monoclinic MgGeIn2Ga2O8 (No. 8); BLYP (remark: doubtful: it includes the strain energy of another functional's geometry); formation energy from the elements -1.6 eV atom⁻¹
tetragonal TiPd2 (No. 139), +1.5% uniaxial deformation along [100]; HSE06; computed bandgap energy 0.0 eV